Computed values

tungsten triselenide (P4/nmm) | r2SCAN (remark: doubtful: it includes the strain energy of another functional's geometry) | E − E(P4/ncc) 281.2 meV/atom